| Formula | Symmetry | Theory | Cell volume per atom [Å³/atom] |
|---|---|---|---|
| Pd<sub>5</sub>Cu | P4/mmm | HISS | 14.5 |